Within r2SCAN, BaSbBiO<sub>6</sub> [P312] is found to have an average electron effective mass of 0.51 mₑ.
Within HSE06, ZnSiN<sub>2</sub> (zinc silicon nitride) [R-3m] is found to have an average electron effective mass of 0.41 mₑ.
IrLiS<sub>2</sub> [P6<sub>3</sub>/mmc] was studied in PBEsol, where its average electron effective mass equals 0.41 mₑ.
Within HSE06, AlTlCu<sub>2</sub>S<sub>4</sub> [I-42m] is found to have an average electron effective mass of 0.18 mₑ.
Within r2SCAN, LiAgGa2Se4 [I-4] is found to have an average electron effective mass of 0.18 mₑ.
Within EV93, Cd2GeO4 [C2/m] is found to have an average electron effective mass of 0.19 mₑ. Experimentally, Cd2GeO4 (amorphous) has an electron mass of 0.33 m_e.
LiBeP [P4/nmm] (+0.75% uniaxial strain along [001]) was studied in PBEsol, where its average electron effective mass equals 0.32 mₑ.
Within HSEsol+SOC, ordered Sn<sub>0.5</sub>Ge<sub>2.5</sub>N<sub>4</sub> [Pm] is found to have an average electron effective mass of 0.25 mₑ.
Within r²SCAN+D3(BJ)-ATM, Cs<sub>2</sub>TeCl<sub>4</sub>Br<sub>2</sub> [I4/mmm] is found to have an average electron effective mass of 0.55 mₑ.
Sr2AuBiO6 [C2/m] was studied in r2SCAN (remark: doubtful), where its average electron effective mass equals 0.69 mₑ.
Within r2SCAN, KNaCdSnS4 [I-4] is found to have an average electron effective mass of 0.32 mₑ.
Li4SrAs2 [R-3m] was studied in PBEsol, where its average electron effective mass equals 0.38 mₑ.
Within r2SCAN, Ga<sub>2</sub>PbTe<sub>4</sub> [Cccm] is found to have an average electron effective mass of 0.28 mₑ.
NbLaS<sub>4</sub> [C2/c] was studied in mTASK, where its average electron effective mass equals 0.50 mₑ.
Pb<sub>6</sub>SSe<sub>3</sub>Te<sub>2</sub> [Pmm2] was studied in MS2 (remark: doubtful), where its average electron effective mass equals 0.15 mₑ.
Within r2SCAN, Ca<sub>2</sub>SiGeO<sub>6</sub> [Pmc2<sub>1</sub>] is found to have an average electron effective mass of 0.45 mₑ.
ZnPb3O4 [Pmm2] was studied in rVV10, where its average electron effective mass equals 0.80 mₑ.
Within r2SCAN, TaTl<sub>2</sub>AgO<sub>4</sub> [Cm] is found to have an average electron effective mass of 0.65 mₑ.
Within rVV10, MnCaBrCl<sub>5</sub> [P1] is found to have an average electron effective mass of 1.32 mₑ.
BaNiF<sub>6</sub> (barium hexafluoronickelate(IV)) [R-3] was studied in PBEsol+U, where its average electron effective mass equals 2.89 mₑ.
Within rMS-RPBEl, Zn4Pb2Se4TeS [Cm] (remark: doubtful) is found to have an average electron effective mass of 0.47 mₑ.
Sc<sub>2</sub>MgSeS<sub>2</sub>Te [P1] was studied in PBEsol, where its average electron effective mass equals 1.33 mₑ.
Within rSCAN, NiSrH<sub>6</sub> [R-3m] is found to have an average electron effective mass of 0.44 mₑ.
Within r²SCAN+D3(BJ), Sn<sub>2</sub>ZrS<sub>3</sub>Se<sub>3</sub> [R3] is found to have an average electron effective mass of 0.54 mₑ.
Within optB88-vdW, InRbCsBr<sub>5</sub> [Pmmm] is found to have an average electron effective mass of 0.42 mₑ.
Within GFN1-xTB (tight binding), Ge<sub>3</sub>PbC<sub>4</sub> [P-6m2] (remark: doubtful: it relaxed to a cell whose proportions differ from the given one's by over 8%) is found to have an average electron effective mass of 0.68 mₑ.
SnSi<sub>5</sub> [I-4m2] was studied in WC, where its average electron effective mass equals 0.27 mₑ.
ZnAgCuSiS<sub>4</sub> [I-4] was studied in r2SCAN, where its average electron effective mass equals 0.23 mₑ.
Ru<sub>3</sub>As<sub>2</sub>P<sub>10</sub> [P1] was studied in r2SCAN, where its average electron effective mass equals 0.45 mₑ.
Within r2SCAN, AuRbS<sub>2</sub> [Pmmm] is found to have an average electron effective mass of 0.36 mₑ.
Zr<sub>2</sub>Cd<sub>3</sub>Cs<sub>2</sub>S<sub>8</sub> [P-1] was studied in r2SCAN (remark: doubtful), where its average electron effective mass equals 1.98 mₑ.
In5As3S2O [Pmm2] was studied in r2SCAN, where its average electron effective mass equals 0.10 mₑ.